Al2PSb [I-42d], -0.8% uniaxial strain along [100] by PET-OMat-S (machine-learned potential) → energy relative to the unstrained cell 0.319 meV/atom, uniaxial stress, positive in tension -0.519 GPa
Ga4Al3P6As [R3m], -1% biaxial strain in the (10-10) plane by DFT (PBEsol) → volume 20.3 Å³/atom
alpha-BeCl₂ by r2SCAN+D3(BJ) (remark: doubtful) → hole mass (harmonic mean over directions) 2.864 m_e
orthorhombic CuLa₂N₃ [Immm, orthorhombic] by DFT-LDA → net magnetic moment 0.04 μB/atom
cubic GaZnTi₆ [Pm-3, cubic] by HSE06 hybrid DFT (remark: doubtful: it includes the strain energy of another functional's geometry) → formation energy -0.18 eV/atom
tetragonal Al₅Co₄Ta [P4/mmm, tetragonal] by HSE06 hybrid DFT (remark: without LO-TO splitting) → highest zone-center phonon frequency 445 cm-1
trigonal AlCuCo [P3m1, trigonal] by HSE06 hybrid DFT (remark: doubtful) → formation energy -0.06 eV/atom
rhombohedral ScY₃O₆ [R-3, rhombohedral], ε = +4.5% along [0001], all other strain components zero by TPSSh → calculated band gap 5.36 eV
monoclinic InGeS₃ [C2/m, monoclinic], pressurized to 1.5 GPa by SOGGA (remark: doubtful) → hole mass (harmonic mean over directions) 0.686 m_e
orthorhombic HfAu₂BaS₄ [I222, orthorhombic] by B1WC → calculated band gap 2.20 eV
Pb3Cd2S5 [I4/mmm], +1.5% biaxial strain in the (100) plane by HISS+SOC → calculated band gap 0.73 eV
Nb2CoIrNi8 [P-4m2] by PET-OMat-S (machine-learned potential) → volume 12.2 Å³/atom